First-principles data

Within GGA-PBEsol, the (100) surface of ZrGeTe (space group P4/nmm, tetragonal) (11.6 Å thick) is found to have a surface energy of 1.34 J/m². Within GGA-PBEsol, the (001) surface of NiFe (space group Pmma, orthorhombic) (17.2 Å thick) is found to have a surface energy of 2.41 J/m². Within PET-MAD-S 1.6 (machine-learned potential), the (001) surface of HfSn (space group P2₁3, cubic) (8.4 Å thick) is found to have a surface energy of 1.42 J/m². Within GGA-PBE, the (11-20) surface of CdPbSeTe (space group P3m1, trigonal) (9.2 Å thick) is found to have a surface energy of 0.14 J/m². Within r²SCAN, the (111) surface of bcc molybdenum (4.5 Å thick) is found to have a surface energy of 3.18 J/m². Measurements on Mo (Im-3m) find a mean surface energy of 2.6 J/m². Within PW91, the (110) surface of Nb₃W (space group Fm-3m, cubic) (9.2 Å thick) (remark: doubtful: it includes the strain energy of another functional's geometry) is found to have a surface energy of 2.30 J/m². The (110) surface of rock-salt titanium(III) nitride (7.4 Å thick) was studied in MACE-MPA-0 (machine-learned potential), where its surface energy equals 2.58 J/m². Within PET-MAD-S 1.6 (machine-learned potential), the (11-20) surface of K₂Be₂AsP (space group P-6m2, hexagonal) (5.7 Å thick) is found to have a surface energy of 0.63 J/m². The (110) surface of PbGe (space group F-43m, cubic) (4.6 Å thick) was studied in PET-OMAD-S (machine-learned potential), where its surface energy equals 0.52 J/m². Within PET-OMat-S (machine-learned potential), the (11-20) surface of ZnHgSTe (space group P3m1) (4.3 Å film) is found to have a surface energy of 0.12 J/m². The (010) surface of Pd2GeSi (space group Pmc21) (6.3 Å film) was studied in GGA-PBE, where its surface energy equals 1.37 J/m². The (010) surface of InGa2Sb3 (space group Imm2) (6.7 Å film) was studied in PBE+D3(BJ) (remark: doubtful: it includes the strain energy of another functional's geometry), where its surface energy equals 0.62 J/m². The (11-20) surface of MgBi₂TiO₆ (space group R-3, rhombohedral) (11.3 Å thick) was studied in SevenNet-0 (machine-learned potential), where its surface energy equals 0.70 J/m². Within GGA-PBEsol, the (100) surface of Hf₄PtCd (space group C2/m, monoclinic) (16.9 Å thick) is found to have a surface energy of 2.72 J/m². The (001) surface of delta′-dititanium nitride (8.8 Å thick) was studied in GGA-PBEsol, where its surface energy equals 2.16 J/m². The (100) surface of SnGeO₄ (space group Cmmm, orthorhombic) (13.1 Å thick) was studied in rigid-ion Morse (force field), where its surface energy equals 2.10 J/m². The (11-20) surface of Ge3C (space group P-6m2) (7.3 Å film) was studied in revPBE (remark: doubtful: it includes the strain energy of another functional's geometry), where its surface energy equals -0.18 J/m². Within revPBE, the (110) surface of MgLaAuAl (space group F-43m) (7.6 Å film) (remark: doubtful: it includes the strain energy of another functional's geometry) is found to have a surface energy of 0.71 J/m². The (11-20) surface of ZnGeN2 (space group R3m) (6.4 Å film) was studied in DFT-LDA (remark: doubtful: it includes the strain energy of another functional's geometry), where its surface energy equals 1.61 J/m². Within DFT-LDA, the (010) surface of Ta₂O₅ (ditantalum pentoxide) (space group Cmmm, orthorhombic) (19.3 Å thick) is found to have a surface energy of 0.90 J/m². The (10-10) surface of wurtzite GaAs (space group P63mc) (6.9 Å film) was studied in GGA-PBEsol, where its surface energy equals 0.57 J/m². Measurements on GaAs (F-43m) find a surface energy of 0.76 J/m² ((110) face, fracture surface energy). The (11-20) surface of O3-type sodium thiochromite (5.3 Å thick) was studied in PET-OMat-S (machine-learned potential), where its surface energy equals 0.73 J/m². Within PBE+D3(BJ), the (001) surface of AlCu (space group Pmmn, orthorhombic) (15.5 Å thick) (remark: doubtful: it includes the strain energy of another functional's geometry) is found to have a surface energy of 1.90 J/m². The (100) surface of Co₃Cu (space group I4/mmm, tetragonal) (5.2 Å thick) was studied in MACE-MPA-0 (machine-learned potential), where its surface energy equals 2.19 J/m². The (110) surface of HfZrN₂ (space group P4/mmm, tetragonal) (9.0 Å thick) was studied in GGA-PBE (remark: doubtful: it includes the strain energy of another functional's geometry), where its surface energy equals 1.49 J/m². The (11-20) surface of wurtzite magnesium selenide (6.3 Å thick) was studied in PW91, where its surface energy equals 0.48 J/m². Within GGA-PBEsol, the (010) surface of CoFe (space group P2₁/m, monoclinic) (9.9 Å thick) is found to have a surface energy of 2.69 J/m². The (010) surface of Al₂Se₃ (dialuminum triselenide) (space group Cc, monoclinic) (10.0 Å thick) was studied in SCAN (remark: doubtful: it includes the strain energy of another functional's geometry), where its surface energy equals 0.49 J/m². Within DFT-LDA, the (11-20) surface of TiSiC2 (space group R3m) (9.5 Å film) (remark: doubtful: it includes the strain energy of another functional's geometry) is found to have a surface energy of 2.35 J/m². Within GGA-PBEsol, the (110) surface of TiNbSi4 (space group F222) (4.1 Å film) is found to have a surface energy of 2.17 J/m². Within MACE-MPA-0 (machine-learned potential), the (010) surface of monoclinic KO₃Cl (11.2 Å thick) is found to have a surface energy of 0.29 J/m². The (010) surface of LiPbOI (space group C2/m, monoclinic) (10.1 Å thick) was studied in MACE-MPA-0 (machine-learned potential), where its surface energy equals 0.20 J/m².